Sb/Ag(100), single adatom at a close-packed step by transition-state theory on r2SCAN+rVV10 (remark: this method missed its lab check on barriers) -> rate constant k(25 °C) per path for hops along the step's lower edge 1.1e+06 s⁻¹, rate constant k(100 °C) per path for hops along the step's lower edge 2e+07 s⁻¹, rate constant k(250 °C) per path for hops along the step's lower edge 5.8e+08 s⁻¹, rate constant k(400 °C) per path for hops along the step's lower edge 3.7e+09 s⁻¹
Nb/Mo(110), single adatom at a close-packed step by transition-state theory on RPBE with r2SCAN+rVV10's prefactor (remark: the same calculation in r2SCAN+rVV10 missed its lab check on barriers) -> rate constant k(25 °C) per path for hops along the step's lower edge 1500 s⁻¹, rate constant k(100 °C) per path for hops along the step's lower edge 110000 s⁻¹, rate constant k(250 °C) per path for hops along the step's lower edge 1.5e+07 s⁻¹, rate constant k(400 °C) per path for hops along the step's lower edge 2.2e+08 s⁻¹
a single Ag adatom at a close-packed step of Ni(100) by transition-state theory on RPBE (remark: the same calculation in r2SCAN+rVV10 missed its lab check on barriers; only a scale, as the barrier is under 3 kT) -> rate constant k(400 °C) per path for hops along the step's lower edge 1.2e+11 s⁻¹
a single Sb adatom at an A step (with a square microfacet) of Pd(111) by transition-state theory on r2SCAN+rVV10 with PBEsol's prefactor (remark: this method missed its lab check on barriers; the slab's magnetism may be an artefact) -> rate constant k(25 °C) per path for hops along the step's lower edge 7400 s⁻¹, rate constant k(100 °C) per path for hops along the step's lower edge 400000 s⁻¹, rate constant k(250 °C) per path for hops along the step's lower edge 3.7e+07 s⁻¹, rate constant k(400 °C) per path for hops along the step's lower edge 4.6e+08 s⁻¹
lone Hf adatom on stepped Rh(111) at the B step (triangular microfacet) by transition-state theory on RPBE with PBEsol's prefactor (remark: the same calculation in r2SCAN+rVV10 missed its lab check on barriers) -> rate constant k(25 °C) per path for hops along the step's lower edge 870000 s⁻¹, rate constant k(100 °C) per path for hops along the step's lower edge 1.5e+07 s⁻¹, rate constant k(250 °C) per path for hops along the step's lower edge 3.8e+08 s⁻¹, rate constant k(400 °C) per path for hops along the step's lower edge 2.3e+09 s⁻¹
single Rh adatom at a square-microfacet (A-type) step on the Os(0001) surface by transition-state theory on RPBE with r2SCAN+rVV10's prefactor (remark: the same calculation in r2SCAN+rVV10 missed its lab check on barriers) -> rate constant k(25 °C) per path for hops along the step's lower edge 2.5e-05 s⁻¹, rate constant k(100 °C) per path for hops along the step's lower edge 0.077 s⁻¹, rate constant k(250 °C) per path for hops along the step's lower edge 740 s⁻¹, rate constant k(400 °C) per path for hops along the step's lower edge 120000 s⁻¹
W/Ir(100), single adatom at a close-packed step by transition-state theory on RPBE with r2SCAN+rVV10's prefactor (remark: the same calculation in r2SCAN+rVV10 missed its lab check on barriers; the adatom is metastable, as it's lower once it enters or rearranges the surface) -> rate constant k(25 °C) per path for hops along the step's lower edge 3.5e-08 s⁻¹, rate constant k(100 °C) per path for hops along the step's lower edge 0.00037 s⁻¹, rate constant k(250 °C) per path for hops along the step's lower edge 15 s⁻¹, rate constant k(400 °C) per path for hops along the step's lower edge 5100 s⁻¹
Pd/Pt(100), single adatom at a close-packed step by transition-state theory on PBEsol with r2SCAN+rVV10's prefactor (remark: the same calculation in r2SCAN+rVV10 missed its lab check on barriers) -> rate constant k(25 °C) per path for hops along the step's lower edge 490 s⁻¹, rate constant k(100 °C) per path for hops along the step's lower edge 48000 s⁻¹, rate constant k(250 °C) per path for hops along the step's lower edge 9e+06 s⁻¹, rate constant k(400 °C) per path for hops along the step's lower edge 1.6e+08 s⁻¹